Computed values

With rev-vdW-DF2, we obtain for gaseous Al(hfac)3 (from the crystal with space group P21/c, 4 formula units per primitive cell, hypothetical packing copied from the Cr analogue) a dipole moment of 0.22 D, a lowest harmonic wavenumber of 2 cm-1 and a mean Al-O bond length of 1.891 Å.
With PBE0-D3(BJ)//ωB97X-D3(BJ), we obtain for gaseous ZrCpMe3 (name: (cyclopentadienyl)trimethylzirconium) (remark: not checked against measurements) a vertical ionization energy of 8.55 eV, an adiabatic ionization energy of 8.02 eV, an adiabatic electron affinity of 0.07 eV and an anion vertical detachment energy of 0.62 eV.
Calculations on a struck Ge lattice atom in Ge (space group Fd$\bar{3}$m) (single 9.95 eV recoil event, 4 Ge nearest neighbours, 144-atom supercell at 0 K, initial velocity ~3° from [$\bar{1}$$\bar{1}$$\bar{1}$] and 69° from the vector to one of those neighbours, aimed to miss the Ge atom 4.2 Å ahead by 2.1 Å) with r2SCAN molecular dynamics yield a potential energy over the perfect crystal's (at 5.19 fs) of 0.32 eV, a potential energy over the perfect crystal's (at 9.67 fs) of 0.88 eV, a potential energy over the perfect crystal's (at 11.96 fs) of 1.19 eV, a potential energy over the perfect crystal's (at 19.09 fs) of 2.04 eV, a potential energy over the perfect crystal's (at 26.62 fs) of 2.77 eV and a potential energy over the perfect crystal's (at 40.15 fs) of 4.05 eV.
Calculations on vanadium on the C site in 3C-SiC (defect charge +3, off-center V resembling an interstitial next to a vacancy, scattering by free carriers excluded, 1e20 defects per cm³) with r2SCAN + T-matrix and Boltzmann transport (remark: this method missed its lab check on dopants that give free carriers; the defect's scattering is probably a little low; may not be converged in the phonon mesh) yield a lattice thermal conductivity at 300 K (free paths limited by boundaries to 20 nm) of 24.2 W/(m K), a lattice thermal conductivity at 300 K (free paths limited by boundaries to 100 nm) of 44.5 W/(m K) and a lattice thermal conductivity at 300 K (free paths limited by boundaries to 1000 nm) of 69.7 W/(m K).
With PBEsol with a finer k-mesh on r2SCAN+rVV10 geometries, we obtain for a wurtzite Ga$_{0.67}$Sc$_{0.33}$N(0001) capacitor with Ti(0001) electrodes under short-circuit boundary conditions (thickness: 8 cation planes, alloy ordering: zigzag chains of the minority cation, electrodes: hcp Ti strained to the film, domain state: single) (remark: the same calculation in HSE06 missed its lab check; an electrode reconstructed; an interface reacted) an electron barrier (interface that the polarization points away from) of 0.80 eV, an electron barrier (interface that the polarization points toward) of 1.35 eV, a hole barrier (interface that the polarization points away from) of 2.25 eV and a hole barrier (interface that the polarization points toward) of 1.70 eV.
Calculations on solid Ga2(C11H19N2)(OMe)(Me)4 (C11H19N2 has SMILES CC(C)(C)c1cc(C(C)(C)C)[n-]n1) (molecular crystal, space group P21/c, Z = 4 in the primitive cell) with r2SCAN+rVV10//rev-vdW-DF2 (remark: the same calculation in rev-vdW-DF2 missed its lab check on differences between like compounds) yield a static sublimation energy (no vibrations) of 132.7 kJ/mol and a sublimation enthalpy at 298 K (estimated as the static energy minus 2RT) of 127.7 kJ/mol.
With r2SCAN+rVV10, we obtain for the reaction BCl3(g) → BCl2* + Cl* (dissociative adsorption) at the two atoms of one dimer (bare Si and bare Si) on Si(001) 2x1 (rest of the surface covered with Cl) (simulation box cross-sectional area: 2.36 nm2) a change in the cell's outward dipole (at the transition state, from the surface before the step) of -0.13 e Å, a Hirshfeld charge of the reacting B atom (at the transition state) of 0.11 e, a Hirshfeld charge of the reacting Cl atom (at the transition state) of -0.07 e and a change in the cell's outward dipole (with the products adsorbed, from the surface before the step) of 0.01 e Å.
Calculations on anatase TiO$_2$ co-doped with 1 Al and 1 Sb on Ti sites per 8 formula units (most stable of the configurations tested, unstressed P$\bar{4}$2m structure, axes as in ideal anatase with a ≤ b) with PBEsol (remark: the same calculation in PBEsol on the r2SCAN+rVV10 structure missed its lab check) yield an optical permittivity along a of 5.98, an optical permittivity along b of 5.98 and an optical permittivity along c of 5.59.